| Formula | System | Theory | Remark | O 1s binding energy shift without final-state effects, relative to the O average in the defect-free film [eV] | O 1s binding energy shift in the initial-state approximation, relative to the same atom without the defect [eV] |
|---|---|---|---|---|---|
| amorphous In-Ga-Zn oxide (In:Ga:Zn = 5:1:6) | O atom (bonded to 2 In and 2 Zn; 3.50 Å from the defect) at an O vacancy (charge +2; the missing O was bonded to 1 In and 3 Zn; nearest metals Zn at 1.8 Å, Zn at 2.4 Å, Zn at 2.5 Å, Zn at 2.9 Å and In at 3.2 Å) | r2SCAN | not checked against measurements; a learned potential made the glass; without the cell's charged background, about 0.2 eV higher per unit of positive charge; with the core hole its sign may differ | -0.28 | -0.14 |
| reduced-density amorphous InGaZnO₄ (ρ = 5.24 g cm⁻³) | O atom (bonded to 1 In and 2 Ga; 2.87 Å from the defect) at an O vacancy holding two H (charge 0; as two H on metals; the missing O was bonded to 2 In and 1 Ga; nearest metals Ga at 1.8 Å, In at 2.3 Å, In at 2.4 Å, Ga at 3.2 Å and Ga at 3.4 Å) | r2SCAN | not checked against measurements; a learned potential made the glass; with the core hole its sign may differ | 0.48 | 0.08 |
| amorphous In-Zn oxide (In:Zn = 5:1) | O atom (bonded to 3 In and 1 Zn; 2.65 Å from the defect) at an O vacancy holding one H (charge +1; as H on metal; the missing O was bonded to 4 In; nearest metals In at 2.2 Å, In at 2.3 Å, In at 2.5 Å, In at 2.7 Å and Zn at 2.9 Å) | r2SCAN | not checked against measurements; a learned potential made the glass; without the cell's charged background, about 0.2 eV higher per unit of positive charge; with the core hole its sign may differ | 0.11 | -0.08 |
| amorphous oxide with a metal composition of In:Ga:Zn = 2:1:1 | O atom (bonded to 2 In and 1 Ga; 3.30 Å from the defect) at an O vacancy (charge 0; the missing O was bonded to 3 In and 1 Zn; nearest metals In at 1.8 Å, In at 2.0 Å, Zn at 2.1 Å, In at 2.6 Å and Ga at 3.3 Å) | r2SCAN | not checked against measurements; a learned potential made the glass; with the core hole its sign may differ | 0.00 | -0.10 |
| amorphous oxide with a metal composition of In:Ga:Zn = 2:1:2 | O atom (bonded to 1 In and 3 Zn; 3.97 Å from the defect) at interstitial H (charge -1; as H on metal; nearest metals Zn at 1.5 Å, Zn at 1.9 Å, Zn at 2.3 Å, In at 2.7 Å and Zn at 3.3 Å) | r2SCAN | not checked against measurements; a learned potential made the glass; usually not the lowest form at this charge; includes a lasting rearrangement of the glass; without the cell's charged background, about 0.2 eV higher per unit of positive charge; with the core hole its sign may differ | 0.01 | -0.52 |
| amorphous oxide with a metal composition of In:Ga:Zn = 3:1:1 | O atom (bonded to 4 In; 3.01 Å from the defect) at an O vacancy (charge 0; the missing O was bonded to 2 In, 1 Ga and 1 Zn; nearest metals In at 1.4 Å, Ga at 1.7 Å, Zn at 2.5 Å, In at 2.5 Å and In at 3.7 Å) | r2SCAN | not checked against measurements; a learned potential made the glass; with the core hole its sign may differ | 0.17 | 0.10 |
| a-InZnO (In:Zn = 1:5) | O atom (bonded to 4 Zn; 3.19 Å from the defect) at interstitial H (charge -1; as H on metal; nearest metals Zn at 1.7 Å, Zn at 1.9 Å, Zn at 2.3 Å, Zn at 2.6 Å and Zn at 3.1 Å) | r2SCAN | not checked against measurements; a learned potential made the glass; usually not the lowest form at this charge; without the cell's charged background, about 0.2 eV higher per unit of positive charge; with the core hole its sign may differ | 0.18 | 0.09 |
| a-GaZnO (Ga:Zn = 1:2) | O atom (bonded to 3 Zn; to 4 Zn without the defect; 2.88 Å from the defect) at interstitial H (charge +1; as a hydroxyl; nearest metals Zn at 2.3 Å, Zn at 2.4 Å, Ga at 2.5 Å, Zn at 2.5 Å and Zn at 2.6 Å) | r2SCAN | not checked against measurements; a learned potential made the glass; without the cell's charged background, about 0.2 eV higher per unit of positive charge; with the core hole its sign may differ | -0.54 | -0.19 |
| amorphous oxide with a metal composition of In:Ga:Zn = 1:3:2 | O atom (bonded to 2 In, 1 Ga and 1 Zn; 3.38 Å from the defect) at interstitial H (charge +1; as a hydroxyl; nearest metals Zn at 2.4 Å, In at 2.4 Å, Zn at 2.5 Å, Zn at 2.7 Å and Zn at 2.7 Å) | r2SCAN | not checked against measurements; a learned potential made the glass; without the cell's charged background, about 0.2 eV higher per unit of positive charge; with the core hole its sign may differ | -0.10 | 0.02 |
| amorphous In-Ga-Zn oxide (In:Ga:Zn = 1:1:2) | O atom (bonded to 2 Ga and 1 Zn; 2.93 Å from the defect) at interstitial H (charge -1; as H on metal; nearest metals Zn at 1.8 Å, In at 1.9 Å, Zn at 2.9 Å, Ga at 3.0 Å and Zn at 3.2 Å) | r2SCAN | not checked against measurements; a learned potential made the glass; usually not the lowest form at this charge; without the cell's charged background, about 0.2 eV higher per unit of positive charge; with the core hole its sign may differ | -0.04 | -0.08 |
| amorphous In-Ga-Zn oxide (In:Ga:Zn = 5:1:3) | O atom (bonded to 1 In, 1 Ga and 2 Zn; 3.93 Å from the defect) at interstitial H (charge +1; as a hydroxyl; nearest metals Zn at 2.3 Å, Zn at 2.6 Å, In at 2.6 Å, In at 2.6 Å and Ga at 2.8 Å) | r2SCAN | not checked against measurements; a learned potential made the glass; without the cell's charged background, about 0.2 eV higher per unit of positive charge; with the core hole its sign may differ | -0.17 | 0.06 |
| amorphous oxide with a metal composition of In:Ga:Zn = 2:3:1 | O atom (bonded to 1 In and 2 Ga; 3.73 Å from the defect) at interstitial H (charge -1; as H on metal; nearest metals In at 1.8 Å, Ga at 1.8 Å, Zn at 2.8 Å, Ga at 3.0 Å and In at 3.1 Å) | r2SCAN | not checked against measurements; a learned potential made the glass; usually not the lowest form at this charge; without the cell's charged background, about 0.2 eV higher per unit of positive charge; with the core hole its sign may differ | -0.28 | -0.34 |
| a-InZnO (In:Zn = 1:3) | O atom (bonded to 2 In and 1 Zn; 3.86 Å from the defect) at interstitial H (charge -1; as a hydroxyl; nearest metals Zn at 2.4 Å, Zn at 2.4 Å, In at 2.5 Å, In at 2.6 Å and Zn at 3.4 Å) | r2SCAN | not checked against measurements; a learned potential made the glass; it may ionize in a larger cell; metals trap two of the electrons, and in HSE06 such forms are almost never as stable as charge +1; without the cell's charged background, about 0.2 eV higher per unit of positive charge; with the core hole its sign may differ | -0.07 | 0.23 |
| amorphous oxide with a metal composition of In:Ga:Zn = 4:1:1 | O atom (bonded to 3 In and 1 Zn; 2.49 Å from the defect) at an O vacancy holding one H (charge -1; as H on metal; the missing O was bonded to 1 In and 2 Ga; nearest metals Zn at 1.7 Å, In at 1.8 Å, In at 2.3 Å, In at 2.4 Å and Ga at 3.5 Å) | r2SCAN | not checked against measurements; a learned potential made the glass; metals trap two of the electrons, and in HSE06 such forms are almost never as stable as charge +1; without the cell's charged background, about 0.2 eV higher per unit of positive charge; with the core hole its sign may differ | 0.36 | 0.26 |
| a-GaZnO (Ga:Zn = 1:5) | O atom (bonded to 5 Zn; 3.43 Å from the defect) at interstitial H (charge -1; as H on metal; nearest metals Ga at 1.6 Å, Zn at 2.0 Å, Zn at 2.8 Å, Zn at 2.9 Å and Zn at 3.1 Å) | r2SCAN | not checked against measurements; a learned potential made the glass; usually not the lowest form at this charge; includes a lasting rearrangement of the glass; without the cell's charged background, about 0.2 eV higher per unit of positive charge; with the core hole its sign may differ | -0.47 | -0.11 |
| amorphous oxide with a metal composition of In:Ga:Zn = 4:2:3 | O atom (bonded to 3 In and 1 Zn; 2.64 Å from the defect) at interstitial H (charge -1; as H on metal; nearest metals In at 2.0 Å, In at 2.0 Å, In at 2.3 Å, Zn at 3.0 Å and Zn at 3.0 Å) | r2SCAN | not checked against measurements; a learned potential made the glass; usually not the lowest form at this charge; includes a lasting rearrangement of the glass; without the cell's charged background, about 0.2 eV higher per unit of positive charge; with the core hole its sign may differ | 0.21 | 0.18 |